Calculated properties

- fluorine-passivated β-Ga₂O₃(010) with 11.6 fluorine atoms per nm², ligand transfer F* + TiCl4 → Cl* + TiFCl3, which hands Cl to a top Ga atom (originally bonded to 3 F and 2 O; already with 2 Cl in place of as many F), periodic surface cell, 1.37 nm² in area: r2SCAN+rVV10 (remark: not checked against measurements; the surface is metastable, as it has a lower form) energy of the deepest minimum found relative to the separated reactants -1.92 eV